Calculated properties

Task: estimate the transition-state theory on optB88-vdW//r2SCAN+rVV10 result for the reaction N-[C3H7Cl2Si]* + HfCl4 → N-HfCl3* + [C3H7Cl2Si]Cl at a full inhibitor layer of trichloro(propyl)silane (bound by Si(nPr)Cl3 + H* → SiC3H7Cl2* + HCl; 2.6 per nm²) on amorphous Si3N4 with 4.3 NH2 and 4.3 NH per nm² (1.16 nm² cell, gas at 10 Pa) (remark: not checked against measurements; a higher saddle may lie on the way; its edge-sharing tetrahedra may be unusually reactive; one patch of a glass that a learned potential made; the slab has a lower form; with estimated vibrations).
Answer: base-10 logarithm of the unimolecular rate constant from the adsorbed state in s⁻¹ at 250 °C -17.5

Task: estimate the rev-vdW-DF2 result for the reaction Co(CO)3(NO)* → Co(CO)3* + NO* on Co/Si-terminated CoSi(100) precovered with 6.8 Cl per nm² (slab area 1.17 × 10⁻¹⁴ cm² per cell) (remark: this method missed its lab check on clean surfaces' barriers; the surface itself rearranges; the layer rearranges into a higher form than its reference, and a lower one may exist; the clean surface's value is doubtful).
Answer: transition-state energy relative to that on the clean surface, both referenced to the gas phase 2.17 eV

Q: What does HSE06 give for interstitial Co in 4H-SiC (P63mc) (4H polytype, charge 0, spin 1/2, about Cs symmetry, nucleus: Si with 4 C at 1.87 to 1.99 Å and 1 Co at 2.22 Å, 2.22 Å from the atom with the most spin, mean of 2 alike) (remark: this charge is never the stable one)?
A: The spin-up minus spin-down electron count in the atom's Voronoi cell is 0.005 electrons and the site-projected net spin of p character (PAW sphere) is 0.008 electrons.

Q: What does r2SCAN+rVV10 with HSE06 band edges give for a Gd_B center in hexagonal boron nitride (dopant-favourable growth limit, (Δμ_Gd, Δμ_B) = (-2.83, -1.77) eV with respect to the elements) (remark: not converged with the cell's size; the guest's 4f shell is frozen; not checked against measurements)?
A: The defect formation energy at the valence band maximum (q = 0) is 4.57 eV, the defect formation energy at the valence band maximum (q = -1) is 9.64 eV, the defect formation energy at the valence band maximum (q = -2) is 15.48 eV and the midgap formation energy is 4.57 eV.